Simulation summary

zinc-blende GaAs (F-43m), Cu on Ga's site next to interstitial H, charge -1, C3v symmetry, atom: the defect's H, with 1 As and 1 Cu as neighbours by r²SCAN -> As-H-Cu angle 179 degrees